With RPBE//rev-vdW-DF2, we obtain for the reaction RhCp(CO)2* → Rh(CO)2* + (Cp)* on Rh(111) precovered with 10.2 O per nm² (1.57 nm² cell) (remark: the barrier may be far too high, as the path may not begin at the reactant's lowest pose; DFT didn't follow the whole path; the reactant is unbound in this method, so this means little) an activation energy from the adsorbed reactant of 3.26 eV.
Calculations on B-doped InGaZnO<sub>4</sub> (R3m, 25% of In sites substituted, 3.1×10²¹ cm⁻³) (crystalline, separate Ga and Zn layers, periodic dopants (q = 0, site sym. m), undoped r2SCAN cell, w/o SOC) with LAK on r²SCAN geometries (remark: not checked against measurements; the host is distorted throughout the cell) yield a doped-to-undoped conduction band velocity ratio at the filling level for one electron per dopant, corrected for supercell band folding of 0.92, a Bloch spectral weight of the unfolded CB where E<sub>F</sub> would lie if each dopant donated one electron of 76 %, a boron admixture in the conduction band at the level reached if each dopant gave one electron of 0.8 % and a host CB weight on the substitution site before doping (at E<sub>F</sub> for one electron per dopant) of 5.9 %.
With GGA-PBEsol, we obtain for Ga<sub>Si</sub> in zinc-blende silicon carbide (in the q = -1 charge state) an isotropic on-site force constant of Ga of 17.9 eV/Å².
With r²SCAN with semicore states, we obtain for a Zn atom (bonded to 4 O at 1.88 to 2.11 Å) in amorphous InGaZnO<sub>4</sub> with a low mass density of 5.53 g cm⁻³ (undefected host, quenched structure no. 5) (remark: such values missed their lab check; a learned potential made the glass) a ⁶⁷Zn quadrupole coupling C_Q (eQV_zz/h) of -29.4 MHz.
With PBEsol ΔSCF on r²SCAN+rVV10 geometries, we obtain for a Si atom (in Cl5Si2; bonded to 2 Cl and Si, and to O of the surface) of reacted Si2Cl6 (split into Cl5Si2 (on Hf and O) and Cl (on Hf)) on hydroxylated monoclinic HfO2(-111), with 2.3 terminal OH and 2.3 bridging OH per nm² (coverage 0.76 per nm²) (remark: not checked against measurements; other products may be lower) a Si 2p3/2 core-level shift with respect to Si bound to 3 Cl and another Si in gaseous Si<sub>2</sub>Cl<sub>6</sub> of -2.04 eV.
With ωB97X-D3(BJ), we obtain for gaseous SiHF3⁺ (doublet, cation of: trifluorosilane) a zero-point energy correction of 0.356 eV, a lowest harmonic vibrational frequency of 287 cm⁻¹ and a highest harmonic frequency of 1159 cm⁻¹.
With scalar-relativistic ωB97M-V, we obtain for an isolated system of one neutral palladium atom and one neutral osmium atom (spin-polarized (unrestricted), lowest state found) (remark: unlike r2SCAN's) a 2M_S at R = 1.2 Å of 0.00, a 2M_S at R = 1.4 Å of 0.00 and a 2M_S at R = 1.6 Å of 2.
With rev-vdW-DF2, we obtain for the SiCl<sub>2</sub>CH<sub>3</sub>* → CH<sub>3</sub>* + SiCl<sub>2</sub>* reaction on silicon-terminated PtSi(011) (axes b < a < c) (remark: not checked against measurements) a reaction energy E<sub>rxn</sub>, non-interacting separate adsorbates of -0.25 eV.
Calculations on an N dangling bond (backed by three Ga) with Se in place of the N near the interface of Al2O3 on GaN(0001) (1.3 Å deep in GaN, interface 2, N-face (000-1) GaN/Al<sub>2</sub>O<sub>3</sub>) with HISS (remark: one site in one model; not checked against measurements) yield a passivation reaction energy (negative if exothermic) exchanging atoms with trigonal Se and N2 molecules (Fermi level at mid-gap of GaN) of -1.15 eV.
Calculations on the reaction Al* + 3 F* + 3 HCOOH(g) → Al vacancy + Al(HCOO)3(g) + 3 HF(g) at a top Al atom (originally bonded to 5 F) on α-AlF3(01-12) at its fivefold site (1.92 nm² cell) with rev-vdW-DF2//r²SCAN+rVV10 (remark: r2SCAN+rVV10 missed its lab check on which materials etch) yield an overall reaction energy, normalized per atom removed of 4.77 eV.
With ωB97M-V/SMD//B3LYP-D4 with no outer waters, we obtain for [Ni(C<sub>7</sub>H<sub>3</sub>NO<sub>4</sub>)(H<sub>2</sub>O)<sub>3</sub>] in water (octahedral, triplet, ligand bound by 2 carboxyl O and 1 ring N; ligand, in any protonation state: dipicolinate) a highest occupied MO energy of -9.581 eV, a LUMO level (possibly a diffuse orbital) of 0.271 eV, a Gibbs energy of solvation in a continuum solvent of -228.5 kJ/mol and a total dipole moment of 9.27 D.
Calculations on the gas-phase dissociation ZnMe(OH)⁻ → ZnMe⁻ + OH with ωB97M-V//ωB97X-D3(BJ) (remark: not checked against measurements; more diffuse functions might bind the anion more; the ion is at best metastable) yield an energy change on dissociation at 0 K of 3.29 eV.
Calculations on O-decorated Σ11 (332)[1-10] STGB of FCC Cu (interstitial, 3.34 solute atoms/nm²) with PBEsol + Landauer transport (remark: the same calculation in r2SCAN missed its lab check on pure metals' clean boundaries; may not be converged) yield a segregation-induced change in GB specific resistance of 0.284 fΩ m², an AR of 0.466 fΩ m², an average reflection probability R of 34.3 % and a Landauer conductance divided by cross-sectional area of 0.7372 ×10¹⁵ S/m².
Calculations on interstitial H in amorphous In-Ga-Zn-O with an In:Ga:Zn atomic ratio of 1:2:1 (171-atom model no. 7) with HISS (remark: a learned potential made the glass; the activation energy is too high, to judge by measurements) yield a long-range migration enthalpy E<sub>m</sub> from the ground-state site, q = +1 of 1.33 eV.
With ωB97M-V//ωB97X-D3(BJ), we obtain for the gas-phase dissociation SiMe2(tBu) → SiMe(tBu) + CH3 (remark: not checked against measurements) a bond cleavage energy at 0 K of 2.63 eV.
Calculations on AlMe2Cl adsorbed on diamond(100)-(2×1), with one H on each dimer atom (associative (non-dissociative) adsorption at 0.99 nm⁻²) with RPBE-D3//r²SCAN+rVV10 (remark: not checked against measurements; counts from the monomer, though the vapour can be largely dimers) yield an adsorption energy E<sub>ads</sub> (negative = exothermic) of -0.43 eV.
Calculations on the reaction MoCl5 → MoCl4* + Cl* at a full inhibitor layer of hexafluoroacetylacetone (enol) (bound by Hhfac + OH* → C5HO2F6* + H2O; 2.7 per nm²) on a-Al<sub>2</sub>O<sub>3</sub> (7.2 OH/nm²) (supercell area 1.11 nm², p<sub>gas</sub> = 10 Pa) with transition-state theory on r²SCAN+rVV10 (remark: not checked against measurements; a product has no bond to the surface, and might desorb; a surface atom is drawn up, over an unknown barrier; an unconfirmed saddle; one patch of a glass that a learned potential made; other bonds change too; the product can fall back, so it assumes a further step that takes 1 s; the slab has a lower form; with estimated vibrations) yield a log10 of the net rate per site in s⁻¹ at 250 °C, for this reaction in the absence of competing ones of -16.1, a log10 of the net rate per site in s⁻¹ at 400 °C, for this reaction in the absence of competing ones of -13.2 and a log10 of the net rate per site in s⁻¹ at 550 °C, for this reaction in the absence of competing ones of -12.9.
Calculations on rutile-type TiO<sub>2</sub> with 1 Ca on the Ti sublattice and 2 F on the O sublattice per 8-formula-unit cell (minimum-energy configuration among those examined, symmetry P1, at zero applied stress) with r²SCAN+rVV10 (remark: not checked against measurements) yield a ⟨Ca–X⟩ bond length of 2.195 Å, a shortest Ca bond length of 2.128 Å, an effective coordination number of Ca of 5.9, a maximum Ca displacement from the ideal position of 0.15 Å, a ⟨Ti–X⟩ bond length of 1.938 Å and a shortest Ti bond length of 1.775 Å.
Calculations on N replacing O near the amorphous SiO<sub>2</sub>/amorphous InGaZnO<sub>4</sub> interface (structural model 2) (1.8 Å from interface 1 on the amorphous SiO<sub>2</sub> side) with HISS (remark: one site in one model; one charge is only metastable; includes a wider rearrangement of the stack; the same calculation in HSE06 missed its lab check) yield a thermodynamic charge-state transition energy (+3/+2) measured from the valence band top of amorphous InGaZnO<sub>4</sub> of -0.04 eV.
Calculations on V_O with added F near the a-Al<sub>2</sub>O<sub>3</sub>/a-InGaZn<sub>4</sub>O<sub>7</sub> interface (2.2 Å from interface 1 on the amorphous InGaZn<sub>4</sub>O<sub>7</sub> side) with HSE (remark: one site in one model; not checked against measurements) yield a binding energy versus interstitial F 7.0 Å into amorphous InGaZn<sub>4</sub>O<sub>7</sub>, positive if bound, n-type limit with E<sub>F</sub> at the a-InGaZn<sub>4</sub>O<sub>7</sub> CBM of 1.04 eV.
With TASK on r²SCAN+rVV10 geometries, we obtain for a T-phase (P4mm) BaTiO<sub>3</sub> (001) layer between two grounded Ir (001) contacts (16 cation planes thick, ending in TiO2 below and BaO above, fcc Ir strained to fit the film, abrupt single-domain model) (remark: not checked against measurements; carriers spilled into the film in r2SCAN+rVV10, so barriers and fields reflect a pinned band edge, not the interface) a difference in average electron barrier height of the two interfaces (polarization up minus down) of 1.01 eV.
Calculations on tetrakis(dimethylamido)hafnium adsorbed on a full inhibitor layer of trimethoxy(propyl)silane (bound by Si(nPr)(OMe)3 + H* → SiC5H13O2* + CH4O; 1.6 per nm²) on a-Ta<sub>2</sub>O<sub>5</sub> (4.7 OH/nm²) (slab cell with a surface area of 1.27 nm²) with transition-state theory on rev-vdW-DF2//r²SCAN+rVV10 (remark: not checked against measurements; one patch of a glass that a learned potential made; the slab has a lower form; with estimated vibrations) yield an Arrhenius E<sub>a</sub> for molecular desorption at 250 °C of 0.68 eV, a 150 °C rate constant for desorption as the intact molecule, as log10(k/s⁻¹) of 11.0 and a 250 °C rate constant for desorption as the intact molecule, as log10(k/s⁻¹) of 12.6.
With optB88-vdW//rev-vdW-DF2, we obtain for the (112) facet of tetragonal MoSi<sub>2</sub>, Si-terminated, with adsorbed C<sub>6</sub>H<sub>6</sub> (lateral cell area: 1.24 nm²) (remark: not checked against measurements; the surface itself rearranges; a forced packing, past saturation) an E<sub>ads</sub> per adsorbate at 3.2 nm⁻² (average, negative = bound) of 0.75 eV.
Calculations on an ordered monolayer of the alkene C20H40 (Si-H* + R-CH=CH2 → Si-CH2CH2R*, R = octadecyl) on Si(111), with one H on each top Si atom with BEEF-vdW on rev-vdW-DF2 geometries (remark: not checked against measurements; a small difference, which magnifies errors) yield a differential reaction energy per molecule from 3.13 to 3.91 molecules/nm² (negative = favorable) of -1.3 eV and a differential reaction energy per molecule from 3.91 to 5.21 molecules/nm² (negative = favorable) of 4.3 eV.
With RPBE//rev-vdW-DF2, we obtain for AlH<sub>3</sub>* on Ir(111) (remark: the same calculation in rev-vdW-DF2 missed its lab check on binding energies; a bond is so stretched that an adsorbate may be little more than its pieces) a harmonic-oscillator adsorption free energy at 10 Pa, 200 °C of -2.39 eV, a harmonic-oscillator adsorption free energy at 10 Pa, 300 °C of -2.15 eV and a harmonic-oscillator adsorption free energy at 10 Pa, 400 °C of -1.91 eV.
With HSE, we obtain for interstitial O<sub>2</sub> in a-InGaZnO with In:Ga:Zn = 1:1:2 (at a site beside a void where it rests at charge 0 as a triplet O2 molecule, with O bonded to no metal, and O bonded to Zn at 2.36 Å, Zn at 2.44 Å) (remark: a learned potential made the glass; not checked against measurements, and a related check on crystals missed; one site in one model) a U_eff of -0.13 eV.
Calculations on atomic O adsorbed on Mo(110) precovered with 5.3 Cl per nm² (1.12 nm² cell) with rev-vdW-DF2 (remark: this method missed its lab check on clean surfaces) yield a ΔE<sub>f</sub> [H<sub>2</sub>O(g)/H<sub>2</sub>(g) reference] of -1.44 eV and a ΔE<sub>ads</sub> relative to the clean surface (positive = weaker adsorption) of 0.38 eV.
With r²SCAN ΔSCF on HSE06 geometries, we obtain for a Si atom (bonded to 2 O at 1.63 to 1.64 Å and 2 Si at 2.35 to 2.38 Å; 0.5 Å into the Si from the Si/SiO2 interface at the channel's upper face) in a stack of Al-doped HfO<sub>2</sub>/SiO<sub>2</sub> gate stack on Si(001) (remark: atoms' shifts narrowly missed their lab check; one small model of the interface; the frozen core made Si's shifts 12% too large in test molecules) a Si 2p CLS vs. mean BE inside the Si of 1.71 eV.
Calculations on randomly placed Si atoms on Cr sites in Cr3Si [Pm-3n] (6.2 per 100 lattice sites, or 8% of the Cr sites) with GGA-PBEsol yield a density of states at the Fermi level of 0.73 states/(eV atom).
With ωB97X-D3(BJ), we obtain for gaseous BrF2⁺ (singlet, cation of: bromine difluoride) a zero-point energy correction of 0.117 eV.
With a collision-limit estimate on r²SCAN-D4//PBE0-D3(BJ), we obtain for the gas-phase reaction VCl3I → VCl3 + I (remark: not checked against measurements) a log₁₀ of the upper-bound high-pressure-limit rate coefficient in s⁻¹ at 200 °C of -5.3, a log₁₀ of the upper-bound high-pressure-limit rate coefficient in s⁻¹ at 300 °C of -1.5 and a log₁₀ of the upper-bound high-pressure-limit rate coefficient in s⁻¹ at 400 °C of 1.2.
Calculations on Ru segregant at the N-terminated Cu(111)/TiN(111) coincidence interface (areal solute density 1/0.66 nm⁻², commensurate 4:3 surface cells, θ = 30°, ε(TiN) = -2.4%, -2.4%) with GGA-PBEsol (remark: the same calculation in r2SCAN missed its lab check; an idealized interface, with no sites tried inside the TiN; the two sides sheared, so it depends on the coverage) yield a ΔW<sub>sep</sub> per solute atom (Rice-Wang), solute on the TiN fracture surface, negative for embrittlement of -0.55 eV.